First-principles data

compound; case; functional; remark; high-frequency dielectric constant perpendicular to the c axis; high-frequency relative permittivity ε∞ along c
layer-ordered wurtzite AlN with Y on 25% of cation sites, filling one basal plane after the next adjacent one; supercell of Al36Y12N48, σij = 0 for all components; HSE; "the same calculation in r2SCAN+rVV10 missed its lab check; the cell is held, and may deform if free"; 5.07; 4.73
wurtzite-structure Al0.75Sc0.25N with 16.7% of its cation sites occupied by Ga; film orientation (0001), +3% biaxial strain, Al28Sc12Ga8N48 simulation cell, one quasi-random structure; DFT-LDA; the same calculation in r2SCAN+rVV10 missed its lab check; 5.43; 5.71
Mg and Ti co-doped wurtzite AlN (8.33% and 8.33% of cation sites, respectively); film orientation (0001), 0% biaxial strain, Al40Mg4Ti4N48 simulation cell, one quasi-random structure; r2SCAN+rVV10; this method missed its lab check; 4.58; 4.90
Ga and Y co-doped wurtzite AlN (12.5% and 12.5% of cation sites, respectively); zero stress, one Al36Ga6Y6N48 special quasirandom structure (SQS); GGA-PBEsol; the same calculation in r2SCAN+rVV10 missed its lab check; 5.18; 5.34